{"formula": "ordered Na0.25Li0.75F", "sg": "Pm-3m, no. 221", "xc": "GGA-PBEsol", "mixing energy relative to LiF and NaF in the Fm-3m structure [meV/atom]": 68.36}